Computed values

PH3/fluorinated α-Al2O3(0001) (15.3 bridging F nm⁻²), molecular adsorption, coverage 0.73 nm⁻² / RPA@PBEsol//r²SCAN+rVV10 (remark: not checked against measurements) / binding energy to the surface (negative if bound): -0.09 eV
SiBr3I on Si-terminated TaSi2(10-12) / rev-vdW-DF2 (remark: this method missed its lab check) / ΔE_ads (negative for stable adsorption): -0.58 eV / formation energy relative to HBr(g), SiH4(g), HI(g) and H2(g): -3.48 eV
C2H5SH adsorbed on bare Rh(111), molecular adsorption, coverage 1.01 nm⁻² / vdW-DF2 (remark: the same calculation in r2SCAN+rVV10 missed its lab check; at best metastable, as a reacted form is lower in r2SCAN+rVV10) / binding energy to the surface (negative if bound): -0.83 eV
adsorbed SnCl4 on β-Si3N4(0001) with surface densities of 6.0 nm⁻² NH2 and 6.0 nm⁻² NH, molecular adsorption, coverage 0.67 nm⁻² / HSE06-D3//r²SCAN+rVV10 (remark: not checked against measurements) / binding energy to the surface (negative if bound): -1.33 eV
H2 on Ir(111) with 23.3 preadsorbed B atoms per nm², A = 1.03 nm² / RPBE//rev-vdW-DF2 (remark: the same calculation in rev-vdW-DF2 missed its lab check on clean surfaces; the search may have missed a lower arrangement of the layer) / ΔE_ads (negative for stable adsorption): 0.03 eV / E_ads − E_ads(clean surface), positive if weaker: 0.01 eV
BCl3 adsorbed on Si0.5Ge0.5(100)-(2×1), with one H on each dimer atom, coverage 0.82 per nm², intact / ωB97M-V//r²SCAN+rVV10 (remark: not checked against measurements; one random arrangement of the alloy) / binding energy to the surface (negative if bound): -0.36 eV
SiH2(NHtBu)2 adsorbed on 4H-SiC(0001), with one OH on each top Si atom, molecular adsorption, coverage 0.56 nm⁻² / HSE06-D3//r²SCAN+rVV10 (remark: not checked against measurements; an idealized termination) / binding energy to the surface (negative if bound): -0.71 eV
cyclo[CH(SiH3)CHCHCHCH]/δ-Ni2Si(100), Ni-terminated (axes b < a < c) / optB88-vdW//rev-vdW-DF2 (remark: the same calculation in rev-vdW-DF2 missed its lab check) / ΔE_ads (negative for stable adsorption): -2.86 eV / formation energy E_f with respect to gaseous SiH4, CH4 and H2: 3.11 eV
H2O on clean monoclinic HfO2(-111), molecular adsorption, coverage 0.76 nm⁻² / rev-vdW-DF2//r²SCAN+rVV10 (remark: at best metastable, as a reacted form is lower in r2SCAN+rVV10) / binding energy to the surface (negative if bound): -1.27 eV
PH3 adsorbed on fluorinated bixbyite In2O3(111), with 3.4 bridging F per nm², coverage 0.56 per nm², intact / HSE06-D3//r²SCAN+rVV10 (remark: not checked against measurements) / binding energy to the surface (negative if bound): -0.91 eV
N2 adsorbate on the clean (0001) surface of cobalt, molecular adsorption, coverage 1.19 nm⁻² / RPBE (remark: the same calculation in r2SCAN+rVV10 missed its lab check) / binding energy to the surface (negative if bound): -0.16 eV
4-hydroxypent-3-en-2-one (acetylacetone enol) adsorbed on the bare GaN (10-10) facet, molecular adsorption, coverage 1.01 nm⁻² / rev-vdW-DF2//r²SCAN+rVV10 (remark: not checked against measurements; at best metastable, as a reacted form is lower in r2SCAN+rVV10) / binding energy to the surface (negative if bound): -2.15 eV